Task: estimate the r²SCAN result for Li6O(PO4)Br (F-43m).
Answer: number of electrons in occupied 3p states per P atom 1.1, VBM-referenced center of mass of the occupied P 3p partial DOS -5.34 eV, number of electrons in occupied 2p states per O atom 5.2, VBM-referenced center of mass of the occupied O 2p partial DOS -2.42 eV, number of electrons in occupied 4p states per Br atom 5.7 and VBM-referenced center of mass of the occupied Br 4p partial DOS -1.31 eV

Task: estimate the r²SCAN result for Li<sub>4</sub>PdGeO<sub>6</sub> (C2).
Answer: Ge-site V<sub>zz</sub> 1.33 ×10²¹ V/m², germanium electric field gradient (EFG) asymmetry parameter 0.81, Ge quadrupolar coupling constant C<sub>Q</sub> (absolute value) 6.32 MHz and highest nuclear quadrupole resonance frequency of germanium 0.996 MHz

Task: estimate the r2SCAN shifted to the HSE06 gap result for silver arsenate (P-43n).
Answer: n<sub>∞</sub> 2.10, electronic part of the relative permittivity (ε<sub>el</sub>) 4.40, index of refraction n for 589 nm light 2.15, direct optical absorption onset E<sub>onset</sub> at 1 μm⁻¹ 1.39 eV, calculated energy difference ΔE (absorption onset minus band gap) 0.14 eV and direct optical absorption onset E<sub>onset</sub> at 10 μm⁻¹ 3.69 eV

Task: estimate the r²SCAN result for DyNiZn (P-62m).
Answer: shear modulus 32.6 GPa, tensile modulus 87.8 GPa, Poisson's ratio σ 0.35, density ρ 9.14 g/cc, K 96.4 GPa and universal anisotropy 0.25

Task: estimate the r²SCAN result for Sr<sub>2</sub>AgZn<sub>3</sub>Si<sub>4</sub> (P-4m2).
Answer: reflectivity at 450 nm 51 %, reflectivity at 550 nm 44 %, reflectivity at 633 nm 47 % and reflectivity at 650 nm 48 %

Q: What does r2SCAN+U shifted to the HSE06 gap give for Li5Co3O8 (P1)?
A: The n<sub>∞</sub> is 2.43, the electronic part of the relative permittivity (ε<sub>el</sub>) is 5.92, the index of refraction n for 589 nm light is 2.67, the long-wavelength birefringence is 0.286, the birefringence Δn at 589 nm is 0.414 and the direct optical absorption onset E<sub>onset</sub> at 1 μm⁻¹ is 2.53 eV.

Task: estimate the r²SCAN result for La<sub>2</sub>MgZn<sub>3</sub> (P-3m1).
Answer: g(E<sub>F</sub>) 0.64 per eV per atom

Task: estimate the r²SCAN result for Pd<sub>15</sub>Ga<sub>4</sub>Bi (P4/mmm).
Answer: reflectivity at 450 nm 65 %, reflectivity at 550 nm 64 %, reflectivity at 633 nm 64 % and reflectivity at 650 nm 64 %

Q: What does r²SCAN give for Ba2In3Ge2 (C2/m)?
A: The number of electrons in occupied 5p states per Ba atom is 5.9, the band center ε_5p − E<sub>F</sub> of occupied Ba states is -13.78 eV, the number of electrons in occupied 5s states per In atom is 1.4, the band center ε_5s − E<sub>F</sub> of occupied In states is -4.79 eV, the number of electrons in occupied 5p states per In atom is 2.0 and the band center ε_5p − E<sub>F</sub> of occupied In states is -2.61 eV.

Task: estimate the r2SCAN+rVV10 result for C2H4O6P2Sn2 (P21/c).
Answer: enthalpy of formation -1.32 eV atom⁻¹

Q: What does r²SCAN give for Pd<sub>5</sub>AgGe (P4/mmm)?
A: The number of electrons in occupied 4d states per Pd atom is 9.4, the band center ε_4d − E<sub>F</sub> of occupied Pd states is -2.50 eV, the number of electrons in occupied 4d states per Ag atom is 9.8, the band center ε_4d − E<sub>F</sub> of occupied Ag states is -4.26 eV, the number of electrons in occupied 4s states per Ge atom is 1.4 and the band center ε_4s − E<sub>F</sub> of occupied Ge states is -9.51 eV.

Q: What does r²SCAN give for MgCo2Sn4 (R-3m)?
A: The cell volume per atom is 20.2 Å^3/atom.